DFT-LDA gives Co2Pt3Ni (C2/m) (-1.5% biaxial strain in the (001) plane) an electronic density of states near the Fermi level (within about 0.2 eV) of 1.119 states/eV per atom, a spin polarization near the Fermi level of -58.47 % and a max. atomic spin moment ms of 1.821 Bohr magnetons.